{"compound": "Al at the coincidence interface of Ir(111) with N-terminated TiN(111)", "system": "one solute atom per 1.02 nm², matched at 16:13 surface cells, rotated by 13.9°, TiN strained by 0.8% and 0.8%", "method": "DFT-PBEsol", "remark": "not checked against measurements; an idealized interface, with no sites tried inside the TiN", "impurity segregation energy from substitutional solution in bulk iridium, energetically most favourable site (negative if bound) [eV]": -0.84}
{"compound": "gaseous TiF4(py)", "system": "name: tetrafluoro(pyridine)titanium", "method": "B2GP-PLYP-D3(BJ)//ωB97X-D3(BJ)", "remark": "not checked against measurements", "vertical ionization energy [eV]": 10.58, "adiabatic ionization potential (cation consists of loosely bound fragments) [eV]": 9.83, "vertical electron affinity EA_v [eV]": 0.18, "AEA (anion consists of loosely bound fragments) [eV]": 1.14, "vertical detachment energy (VDE) of the anion as a loosely bound fragment complex [eV]": 2.99}
{"compound": "amorphous In-Ga-Zn-O (In:Ga:Zn = 4:2:3)", "system": "Zn atom (neighbours O at 1.92, 1.99 and 2.00 Å; H at 1.58 Å; nearest metal In at 3.02 Å; 1.58 Å from the defect) at an O vacancy holding one H (charge -1; as H on metal; the missing O was bonded to 1 In, 1 Ga and 2 Zn; nearest metals Zn at 1.6 Å, In at 2.0 Å, In at 2.2 Å, Zn at 2.3 Å and Ga at 3.0 Å)", "method": "DFT-r2SCAN", "remark": "such values missed their lab check; a learned potential made the glass; it may ionize in a larger cell; metals trap two of the electrons, and in HSE06 such forms are almost never as stable as charge +1", "⁶⁷Zn NMR quadrupolar coupling parameter C_Q [MHz]": -20.1, "EFG tensor asymmetry": 0.57}
{"compound": "the gas-phase dissociative ionization e⁻ + SiH2ClI → SiHClI + H⁺ + 2 e⁻", "method": "PBE0-D3(BJ)//ωB97X-D3(BJ)", "remark": "not checked against measurements", "reaction threshold energy from thermochemistry at 0 K [eV]": 17.21}
{"compound": "interstitial N2 molecule in amorphous In-Ga-Zn oxide (In:Ga:Zn = 1:3:2)", "system": "net charge 0, intact N2 molecule, not metal-bound at either N", "method": "DFT-r2SCAN", "remark": "a learned potential made the glass", "N–N bond distance [Å]": 1.094, "highest harmonic wavenumber of the defect with the host atoms frozen [cm-1]": 2380, "Bader charge averaged over those N atoms [e]": -0.06}
{"compound": "pair of neutral Ti and Y atoms in vacuum", "system": "vs. Ecm, classical scattering on the repulsive part of V(r), lowest state found", "method": "scalar-relativistic CCSD(T)", "remark": "not checked against measurements; less sure, as one determinant describes the pair poorly", "elastic momentum-transfer cross section Qm at 100 eV [Å²]": 4.03, "elastic momentum-transfer cross section Qm at 300 eV [Å²]": 2.48, "elastic momentum-transfer cross section Qm at 1000 eV [Å²]": 1.30, "elastic momentum-transfer cross section Qm at 3000 eV [Å²]": 0.637}
{"compound": "[Al(N(CH3)2)2F] adsorbed on the IrAl(110) slab with both Al and Ir in its terminating layer", "method": "rev-vdW-DF2", "remark": "this method missed its lab check", "adsorption energy E_ads (negative = bound) [eV]": -2.98, "formation energy relative to Al(s), CH4(g), NH3(g), HF(g) and H2(g) [eV]": -1.01}
{"compound": "the Σ33 (118)[1-10] symmetric tilt grain boundary in fcc Al", "method": "RPBE", "remark": "the same calculation in r2SCAN missed its lab check", "grain boundary energy per unit area [J m-2]": 0.470}
{"compound": "atomic fluorine adsorbed on the clean (111) facet of Pd", "system": "coverage of 0.95 nm⁻²", "method": "r2SCAN+rVV10", "adsorption-induced deformation energy of the surface [eV]": 0.10, "interaction energy between the distorted adsorbate and distorted surface [eV]": -3.43, "nonlocal vdW term of the adsorption energy [eV]": -0.10, "zero-point energy change upon adsorption (ΔZPE) [eV]": 0.04, "top harmonic vibrational wavenumber of the adsorbate [cm-1]": 335}
{"compound": "decomposition of surface-bound CNH to NH* and a carbon adatom on Si-terminated C54 TiSi2 (111)", "method": "optB88-vdW//rev-vdW-DF2", "remark": "the same calculation in rev-vdW-DF2 missed its lab check; the surface itself rearranges", "activation energy from the adsorbed reactant [eV]": 0.57}
{"compound": "bond scission of adsorbed CH3Cl that gives CH3* and Cl* on cobalt (0001)", "method": "harmonic transition-state theory on r2SCAN+rVV10//rev-vdW-DF2", "remark": "the same calculation in rev-vdW-DF2 missed its lab check on barriers", "log10(k1/s⁻¹), forward step, T = 200 °C": 11.0, "log10(k1/s⁻¹), forward step, T = 300 °C": 11.5, "log10(k1/s⁻¹), forward step, T = 400 °C": 11.9, "log₁₀(k_−1/s⁻¹), reverse step, per site with θ = 1 for each reacting adsorbate, T = 300 °C": -5.3, "log10 of the reactive sticking probability at 300 °C": 0.0}
{"compound": "amorphous SiO2 film surface with an areal OH density of 4.1/nm²", "system": "reaction O-H* + WCl5 → O-WCl4* + HCl at a full inhibitor layer of (dimethylamino)trimethylsilane (bound by SiMe3(NMe2) + H* → SiC3H9* + C2H7N; 2.8 per nm²), less one molecule per cell,, 1.45 nm² supercell", "method": "HSE06-D3(BJ)//r2SCAN+rVV10", "remark": "not checked against measurements; one patch of a glass that a learned potential made; the slab has a lower form", "energy of the adsorbed products relative to the separated reactants [eV]": -0.56, "ΔE, separated reactants → separated products [eV]": -0.04}